[DFT-HSE06] V2ZnN in R-3m: calculated VBM–CBM gap = 0.0 eV
[DFT-r2SCAN] Ca2Ni3Au in R-3m: electronic density of states near the Fermi level (within about 0.2 eV) = 0.805 states/eV per atom